DFT results

Q: What does HSE06+D3 give for orpiment (As₂S₃) (window: 150 450)?
A: The strongest Raman line between 150 and 450 cm⁻¹ in HSE06 is 372 cm⁻¹, the scattering efficiency of the strongest Raman line between 150 and 450 cm⁻¹ in HSE06 is 4143.5 10⁻⁹ per cm and steradian, the scattering efficiency of all the Raman lines between 150 and 450 cm⁻¹, longitudinal ones aside, in HSE06 is 11637.3 10⁻⁹ per cm and steradian, the share of the strongest Raman line between 150 and 450 cm⁻¹ in the spectrum's area, in HSE06 is 33 % and the highest vibration at Γ, without the longitudinal shift, in HSE06 is 415 cm⁻¹.